First-principles data

| Formula | System | Functional | Remark | Result |
|---|---|---|---|---|
| Ni-for-Zr substitution in amorphous Ni50Zr50 | averaged over sites | DFT (r2SCAN) | not checked against measurements; a learned potential made the glass; only 2 sites gave a value | E_sub with μ_Ni and μ_Zr set to the bulk elements 0.27 eV |
| S in place of one Rh atom 4.5 Å below the stepped Rh(211) surface | - | r²SCAN+rVV10 on rescaled rev-vdW-DF2 geometries | the same calculation in rev-vdW-DF2 missed its lab check on pure metals; the slab may have a lower magnetic state; run without spin, though it may be magnetic | substitution energy of S for Rh (S referenced to gas-phase H2S minus H2, Rh to solid Rh) 1.25 eV |
| substitutional Ga at the Mo site 4.6 Å below the Mo/Si-terminated (110) surface of tetragonal MoSi2 | - | RPBE on rescaled rev-vdW-DF2 geometries | the same calculation in rev-vdW-DF2 missed its lab check on pure metals | substitutional impurity formation energy (μ_Ga set by gaseous GaH3 minus 3/2 H2, μ_Mo by bulk solid Mo) 2.93 eV |
| B substituting for one Ir atom 4.6 Å beneath the stepped Ir(211) surface | B does not stay on-site when relaxed | RPBE on rescaled rev-vdW-DF2 geometries | the same calculation in rev-vdW-DF2 missed its lab check on pure metals | substitutional impurity formation energy (μ_B set by gaseous BH3 minus 3/2 H2, μ_Ir by bulk solid Ir) 0.67 eV |